{"compound": "indium zinc oxide (amorphous, 1 In per 2 Zn)", "system": "Zn atom (bonded to 4 O; to 5 O without the defect; 3.21 Å from the defect) at interstitial H (charge -1; as H on metal; nearest metals Zn at 1.6 Å, In at 1.9 Å, Zn at 2.1 Å, Zn at 2.6 Å and Zn at 3.2 Å)", "method": "DFT (r2SCAN)", "remark": "not checked against measurements; a learned potential made the glass; usually not the lowest form at this charge; without the cell's charged background, about 0.2 eV higher per unit of positive charge; with the core hole its sign may differ", "initial-state chemical shift of the Zn 1s binding energy from its mean in the defect-free film [eV]": 0.14, "Zn 1s BE shift (initial state only, same atom, defective minus pristine) [eV]": 0.12}
{"compound": "gallium zinc oxide (amorphous, 1 Ga per 5 Zn)", "system": "Zn atom (bonded to 4 O; 2.64 Å from the defect) at interstitial H (charge +1; as a hydroxyl; nearest metals Zn at 2.5 Å, Zn at 2.6 Å, Zn at 2.6 Å, Zn at 2.7 Å and Zn at 2.7 Å)", "method": "DFT (r2SCAN)", "remark": "not checked against measurements; a learned potential made the glass; includes a lasting rearrangement of the glass; without the cell's charged background, about 0.2 eV higher per unit of positive charge; with the core hole its sign may differ", "initial-state chemical shift of the Zn 1s binding energy from its mean in the defect-free film [eV]": -0.39, "Zn 1s BE shift (initial state only, same atom, defective minus pristine) [eV]": -0.06}
{"compound": "indium zinc oxide (amorphous, 1 In per 5 Zn)", "system": "Zn atom (bonded to 4 O; 3.56 Å from the defect) at an O vacancy holding one H (charge +1; as H on metal; the missing O was bonded to 4 Zn; nearest metals Zn at 1.9 Å, Zn at 2.0 Å, Zn at 2.2 Å, Zn at 2.3 Å and Zn at 2.7 Å)", "method": "DFT (r2SCAN)", "remark": "not checked against measurements; a learned potential made the glass; without the cell's charged background, about 0.2 eV higher per unit of positive charge; with the core hole its sign may differ", "initial-state chemical shift of the Zn 1s binding energy from its mean in the defect-free film [eV]": 0.14, "Zn 1s BE shift (initial state only, same atom, defective minus pristine) [eV]": 0.18}
{"compound": "indium zinc oxide (amorphous, 1 In per 3 Zn)", "system": "Zn atom (bonded to 4 O; 2.57 Å from the defect) at an O vacancy (charge 0; the missing O was bonded to 4 Zn; nearest metals Zn at 1.2 Å, Zn at 1.5 Å, Zn at 2.6 Å, Zn at 3.0 Å and Zn at 3.0 Å)", "method": "DFT (r2SCAN)", "remark": "not checked against measurements; a learned potential made the glass; it may ionize in a larger cell; includes a lasting rearrangement of the glass; with the core hole its sign may differ", "initial-state chemical shift of the Zn 1s binding energy from its mean in the defect-free film [eV]": 0.34, "Zn 1s BE shift (initial state only, same atom, defective minus pristine) [eV]": 0.62}
{"compound": "gallium zinc oxide (amorphous, 1 Ga per 2 Zn)", "system": "Zn atom (with a share of the trapped electrons; neighbours O at 1.95, 1.96 and 2.07 Å; nearest metal Zn at 2.45 Å; 1.98 Å from the defect) at an O vacancy holding one H (charge -1; as H on metal; the missing O was bonded to 1 Ga and 3 Zn; nearest metals Zn at 1.7 Å, Ga at 1.9 Å, Zn at 1.9 Å, Zn at 2.0 Å and Zn at 3.5 Å)", "method": "DFT (r2SCAN)", "remark": "not checked against measurements; a learned potential made the glass; it may ionize in a larger cell; metals trap two of the electrons, and in HSE06 such forms are almost never as stable as charge +1; without the cell's charged background, about 0.2 eV higher per unit of positive charge; with the core hole its sign may differ", "initial-state chemical shift of the Zn 1s binding energy from its mean in the defect-free film [eV]": 0.14, "Zn 1s BE shift (initial state only, same atom, defective minus pristine) [eV]": 0.31}
{"compound": "amorphous Ga-Zn oxide (Ga:Zn = 1:1)", "system": "Zn atom (bonded to 4 O; 3.57 Å from the defect) at interstitial H (charge -1; as a hydroxyl; nearest metals Zn at 2.2 Å, Zn at 2.3 Å, Ga at 2.4 Å, Ga at 2.5 Å and Zn at 2.6 Å)", "method": "DFT (r2SCAN)", "remark": "not checked against measurements; a learned potential made the glass; metals trap two of the electrons; includes a lasting rearrangement of the glass; without the cell's charged background, about 0.2 eV higher per unit of positive charge; with the core hole its sign may differ", "initial-state chemical shift of the Zn 1s binding energy from its mean in the defect-free film [eV]": 0.80, "Zn 1s BE shift (initial state only, same atom, defective minus pristine) [eV]": 0.77}
{"compound": "indium zinc oxide (amorphous, 1 In per 1 Zn)", "system": "Zn atom (bonded to 5 O; to 4 O without the defect; 3.57 Å from the defect) at an O vacancy with one H 2.0 Å away (charge -1; as H on metal; the missing O was bonded to 3 In and 1 Zn; the metals nearest to the vacant site are Zn at 1.5 Å, In at 2.0 Å, In at 2.3 Å, In at 2.8 Å and In at 3.0 Å)", "method": "DFT (r2SCAN)", "remark": "not checked against measurements; a learned potential made the glass; it may ionize in a larger cell; metals trap two of the electrons, and in HSE06 such forms are almost never as stable as charge +1; without the cell's charged background, about 0.2 eV higher per unit of positive charge; with the core hole its sign may differ", "initial-state chemical shift of the Zn 1s binding energy from its mean in the defect-free film [eV]": -0.06, "Zn 1s BE shift (initial state only, same atom, defective minus pristine) [eV]": -0.02}
{"compound": "gallium zinc oxide (amorphous, 2 Ga per 1 Zn)", "system": "Zn atom (bonded to 4 O; 3.47 Å from the defect) at an O vacancy holding one H (charge -1; as H on metal; the missing O was bonded to 3 Ga; nearest metals Ga at 1.2 Å, Ga at 1.8 Å, Ga at 2.8 Å, Ga at 2.9 Å and Zn at 3.5 Å)", "method": "DFT (r2SCAN)", "remark": "not checked against measurements; a learned potential made the glass; metals trap two of the electrons; without the cell's charged background, about 0.2 eV higher per unit of positive charge; with the core hole its sign may differ", "initial-state chemical shift of the Zn 1s binding energy from its mean in the defect-free film [eV]": -0.04, "Zn 1s BE shift (initial state only, same atom, defective minus pristine) [eV]": 0.20}
{"compound": "amorphous InGaZnO4 of low density (5.53 g/cm³)", "system": "Zn atom (bonded to 4 O; 3.39 Å from the defect) at interstitial H (charge -1; as H on metal; nearest metals Ga at 1.5 Å, Ga at 2.7 Å, Ga at 2.8 Å, Ga at 3.2 Å and Zn at 3.3 Å)", "method": "DFT (r2SCAN)", "remark": "not checked against measurements; a learned potential made the glass; usually not the lowest form at this charge; includes a lasting rearrangement of the glass; without the cell's charged background, about 0.2 eV higher per unit of positive charge; with the core hole its sign may differ", "initial-state chemical shift of the Zn 1s binding energy from its mean in the defect-free film [eV]": -0.33, "Zn 1s BE shift (initial state only, same atom, defective minus pristine) [eV]": -0.36}
{"compound": "amorphous In-Ga-Zn oxide (In:Ga:Zn = 2:1:3)", "system": "Zn atom (bonded to 3 O; 3.95 Å from the defect) at an O vacancy with one H 2.2 Å away (charge -1; as H on metal; the missing O was bonded to 1 Ga and 2 Zn; the metals nearest to the vacant site are In at 1.6 Å, In at 1.8 Å, Ga at 2.5 Å, Zn at 2.6 Å and Zn at 3.2 Å)", "method": "DFT (r2SCAN)", "remark": "not checked against measurements; a learned potential made the glass; the structure isn't a minimum in HSE06; metals trap two of the electrons, and in HSE06 such forms are almost never as stable as charge +1; includes a lasting rearrangement of the glass; without the cell's charged background, about 0.2 eV higher per unit of positive charge; with the core hole its sign may differ", "initial-state chemical shift of the Zn 1s binding energy from its mean in the defect-free film [eV]": 0.43, "Zn 1s BE shift (initial state only, same atom, defective minus pristine) [eV]": -0.08}
{"compound": "non-crystalline In–Ga–Zn oxide with [In]:[Ga]:[Zn] = 1:3:2", "system": "Zn atom (bonded to 4 O; 3.76 Å from the defect) at an O vacancy (charge 0; the missing O was bonded to 2 Ga and 1 Zn; nearest metals Ga at 1.7 Å, Ga at 1.7 Å, Zn at 2.8 Å, Ga at 3.2 Å and Ga at 3.3 Å)", "method": "DFT (r2SCAN)", "remark": "not checked against measurements; a learned potential made the glass; with the core hole its sign may differ", "initial-state chemical shift of the Zn 1s binding energy from its mean in the defect-free film [eV]": -0.32, "Zn 1s BE shift (initial state only, same atom, defective minus pristine) [eV]": 0.12}
{"compound": "non-crystalline In–Ga–Zn oxide with [In]:[Ga]:[Zn] = 5:1:6", "system": "Zn atom (bonded to 4 O and 1 H; to 4 O without the defect; 1.79 Å from the defect) at interstitial H (charge -1; as H on metal; nearest metals Zn at 1.7 Å, Zn at 1.8 Å, Zn at 2.9 Å, Zn at 2.9 Å and In at 3.1 Å)", "method": "DFT (r2SCAN)", "remark": "not checked against measurements; a learned potential made the glass; usually not the lowest form at this charge; without the cell's charged background, about 0.2 eV higher per unit of positive charge; with the core hole its sign may differ", "initial-state chemical shift of the Zn 1s binding energy from its mean in the defect-free film [eV]": 0.16, "Zn 1s BE shift (initial state only, same atom, defective minus pristine) [eV]": -0.23}